A Sn atom occupying a P lattice site in ferroelectric cesium dihydrogen phosphate (doped with 25% tin) was studied in r2SCAN+rVV10 (remark: doubtful: the cell isn't fully relaxed), where its total magnetic moment per cell equals 1 Bohr magnetons and its max. atomic spin moment m$_s$ equals 0.169 Bohr magnetons.
A neutral Mg vacancy in CdI2-type MgBr2 (P-3m1) (under -0.5% of biaxial strain in the (0001) plane, 27-atom cell) was studied in PBEsol+D3, where its total magnetic moment per cell equals 1.999 Bohr magnetons and its max. atomic spin moment m$_s$ equals 0.278 Bohr magnetons.
Within revPBE+D3(BJ), O substituting for F (4-fold site) in MgCdF4 (Cmmm) (under +1.5% of biaxial strain in the (010) plane ({110} on the underlying tetragonal axes), 12.5% O) is found to have a total magnetic moment per cell of 1 Bohr magnetons and a max. atomic spin moment m$_s$ of 0.905 Bohr magnetons.
A vanadium atom occupying a Zr lattice site (site 3 of 3) in ZrSiC$_2$ (P3m1, No. 156) (doped with 16.7% vanadium) was studied in GGA-PBE (remark: doubtful: the moment doesn't fit the electron count, so bands are partly filled on this k-mesh), where its total magnetic moment per cell equals 0.755 Bohr magnetons and its max. atomic spin moment m$_s$ equals 0.596 Bohr magnetons.
Within PBE+D3(BJ), a Zn atom occupying a Ga lattice site (next to 1 Ga and 3 Se) in Ga$_2$SeS (P$\bar{6}$m2, No. 187) (1/16 substitution) (remark: doubtful: the moment doesn't fit the electron count, so bands are partly filled on this k-mesh) is found to have a total magnetic moment per cell of 0.562 Bohr magnetons and a max. atomic spin moment m$_s$ of 0.047 Bohr magnetons.
A 2D form of BC$_8$ (closely spaced impurity pair) was studied in GGA-PBE (remark: doubtful), where its total magnetic moment per cell equals 0.222 Bohr magnetons and its max. atomic spin moment m$_s$ equals 0.020 Bohr magnetons.
Within r2SCAN+D3(BJ), a Si atom occupying an Al lattice site in YInScAlO$_6$ (R3, No. 146) (1/4 substitution) (remark: doubtful) is found to have a total magnetic moment per cell of 0.407 Bohr magnetons and a max. atomic spin moment m$_s$ of 0.016 Bohr magnetons.
Within r2SCAN meta-GGA, neutral Ga on the P site (site 5 of 5) in Ga$_4$Al$_2$P$_5$As (Pmm2, No. 25) (periodic cell with 48 atoms) (remark: doubtful: the moment doesn't fit the electron count, so bands are partly filled on this k-mesh) is found to have a total magnetic moment per cell of 1.288 Bohr magnetons and a max. atomic spin moment m$_s$ of 0.144 Bohr magnetons.